formula; case; functional; remark; Rice-Wang change in the work of separation per solute atom (negative if embrittling) (solute at its most stable site on either fracture surface) [eV]
Cr at the Cu Σ3 (112)[1-10] symmetric tilt GB (fcc); 0.63 nm² per solute atom; DFT-PBEsol; only its sign in r2SCAN was checked against measurements; 0.24